SevenNet-l3i5+D3(BJ) (machine-learned potential) run on trigonal S2 Se4 Sn3 (space group P3m1) finished: isotropic shear modulus μ (Hill approximation) = 15.72 GPa, E_Hill = 40.12 GPa, elastic stiffness coefficient c11 = 90.80 GPa, elastic stiffness coefficient c12 = 36.41 GPa, elastic stiffness coefficient c13 = 13.97 GPa, elastic stiffness coefficient c33 = 24.37 GPa
SevenNet-l3i5 (machine-learned potential) run on tetragonal Be1 Cd1 O4 Zn2 (space group I-42m) finished: isotropic shear modulus μ (Hill approximation) = 46.94 GPa, E_Hill = 126.2 GPa, elastic stiffness coefficient c11 = 199.3 GPa, elastic stiffness coefficient c12 = 124.7 GPa, elastic stiffness coefficient c13 = 119.2 GPa, elastic stiffness coefficient c33 = 135.8 GPa
PET-OMat-S (machine-learned potential) run on BaPt2P4 (space group Immm) finished: isotropic shear modulus μ (Hill approximation) = 42.97 GPa, E_Hill = 112.4 GPa, Poisson's ratio (Voigt–Reuss–Hill average) = 0.307, longitudinal wave velocity of the polycrystalline aggregate = 4.505 km/s, S-wave velocity of the polycrystalline material = 2.375 km/s, θ_D from the mean sound velocity = 289.9 K
SOGGA run on monoclinic Bi1 In2 Sb1 Te4 (space group P2/m) finished: isotropic shear modulus μ (Hill approximation) = 25.38 GPa, E_Hill = 63.48 GPa, Poisson's ratio (Voigt–Reuss–Hill average) = 0.251, longitudinal wave velocity of the polycrystalline aggregate = 3.251 km/s, S-wave velocity of the polycrystalline material = 1.875 km/s, θ_D from the mean sound velocity = 197.8 K
PET-OMat-S (machine-learned potential) run on rhombohedral Ag1 La1 Lu4 S8 (space group R3m) finished: isotropic shear modulus μ (Hill approximation) = 18.42 GPa, E_Hill = 50.07 GPa, elastic stiffness coefficient c11 = 83.97 GPa, elastic stiffness coefficient c12 = 42.71 GPa, elastic stiffness coefficient c13 = 45.11 GPa, elastic stiffness coefficient c33 = 103.9 GPa
PET-MAD-S 1.6 (machine-learned potential) run on tetragonal Li4 Pb1 Rh4 Si3 (space group I4mm) finished: isotropic shear modulus μ (Hill approximation) = 34.98 GPa, E_Hill = 88.73 GPa, elastic stiffness coefficient c11 = 184.2 GPa, elastic stiffness coefficient c12 = 10.33 GPa, elastic stiffness coefficient c13 = 27.50 GPa, elastic stiffness coefficient c33 = 94.46 GPa
PET-OMAD-S (machine-learned potential) run on tetragonal Ga2 Ru1 Zn1 (space group P4/mmm) (remark: doubtful: it relaxed to a cell whose proportions differ from the given one's by over 8%) finished: isotropic shear modulus μ (Hill approximation) = 42.72 GPa, E_Hill = 117.0 GPa, elastic stiffness coefficient c11 = 174.7 GPa, elastic stiffness coefficient c12 = 131.1 GPa, elastic stiffness coefficient c13 = 139.2 GPa, elastic stiffness coefficient c33 = 180.9 GPa
PET-OMat-S (machine-learned potential) run on tetragonal Co1 Ir2 Ni1 Si2 (space group I-4) finished: isotropic shear modulus μ (Hill approximation) = 56.57 GPa, E_Hill = 155.2 GPa, maximum zone-centre phonon frequency ω_max of the modelled cell = 441.6 cm^-1, ΔE_mix vs. P-4m2 Ir3NiSi2 and P-4m2 Co3NiSi2 = 18.56 meV atom⁻¹, Poisson's ratio (Voigt–Reuss–Hill average) = 0.372, longitudinal wave velocity of the polycrystalline aggregate = 4.994 km/s
PET-MAD-S 1.6 (machine-learned potential) run on monoclinic Cu2 Ga2 S1 Se2 Te1 (space group C2) finished: isotropic shear modulus μ (Hill approximation) = 28.52 GPa, E_Hill = 74.34 GPa, maximum zone-centre phonon frequency ω_max of the modelled cell = 305.9 cm^-1, ΔE_mix vs. I212121 CuGaSeTe and I212121 CuGaSeS = 6.300 meV atom⁻¹, Poisson's ratio (Voigt–Reuss–Hill average) = 0.303, longitudinal wave velocity of the polycrystalline aggregate = 4.307 km/s
MACE-MPA-0 (machine-learned potential) run on tetragonal Pd2 Ta1 Zn1 (space group P4/mmm) finished: isotropic shear modulus μ (Hill approximation) = 65.83 GPa, E_Hill = 174.4 GPa, elastic stiffness coefficient c11 = 243.0 GPa, elastic stiffness coefficient c12 = 120.8 GPa, elastic stiffness coefficient c13 = 132.2 GPa, elastic stiffness coefficient c33 = 231.8 GPa
PBEsol run on tetragonal As1 Rb1 Zn1 (space group P4/nmm) finished: isotropic shear modulus μ (Hill approximation) = 16.41 GPa, E_Hill = 40.18 GPa, elastic stiffness coefficient c11 = 64.92 GPa, elastic stiffness coefficient c12 = 14.88 GPa, elastic stiffness coefficient c13 = 13.49 GPa, elastic stiffness coefficient c33 = 25.99 GPa
MACE-MPA-0 (machine-learned potential) run on orthorhombic N2 Sc1 Ti2 (space group Immm) finished: isotropic shear modulus μ (Hill approximation) = 104.8 GPa, E_Hill = 255.7 GPa, Poisson's ratio (Voigt–Reuss–Hill average) = 0.221, longitudinal wave velocity of the polycrystalline aggregate = 8.053 km/s, S-wave velocity of the polycrystalline material = 4.821 km/s, θ_D from the mean sound velocity = 685.6 K
PET-OMAD-S (machine-learned potential) run on Cd4AsP7 (space group P2) finished: isotropic shear modulus μ (Hill approximation) = 26.50 GPa, E_Hill = 67.51 GPa, maximum zone-centre phonon frequency ω_max of the modelled cell = 443.7 cm^-1, ΔE_mix vs. I4122 CdAs2 and I4122 CdP2 = 6.070 meV atom⁻¹, Poisson's ratio (Voigt–Reuss–Hill average) = 0.274, longitudinal wave velocity of the polycrystalline aggregate = 4.282 km/s
MACE-MPA-0 (machine-learned potential) run on tetragonal Pd2 Pt1 Sc1 (space group P4/mmm) finished: isotropic shear modulus μ (Hill approximation) = 65.94 GPa, E_Hill = 173.2 GPa, elastic stiffness coefficient c11 = 213.7 GPa, elastic stiffness coefficient c12 = 120.7 GPa, elastic stiffness coefficient c13 = 124.3 GPa, elastic stiffness coefficient c33 = 223.8 GPa
PET-MAD-S 1.6 (machine-learned potential) run on HfMoSn (space group I4/mmm) (remark: doubtful: the cell is unstable against strain in DFT) finished: isotropic shear modulus μ (Hill approximation) = 30.03 GPa, E_Hill = 82.89 GPa, elastic stiffness coefficient c11 = 111.5 GPa, elastic stiffness coefficient c12 = 99.37 GPa, elastic stiffness coefficient c13 = 114.4 GPa, elastic stiffness coefficient c33 = 251.2 GPa
PET-OMAD-S (machine-learned potential) run on tetragonal Nb3 Ru1 (space group P4/mmm) finished: isotropic shear modulus μ (Hill approximation) = 57.76 GPa, E_Hill = 157.2 GPa, elastic stiffness coefficient c11 = 278.2 GPa, elastic stiffness coefficient c12 = 161.9 GPa, elastic stiffness coefficient c13 = 125.4 GPa, elastic stiffness coefficient c33 = 308.3 GPa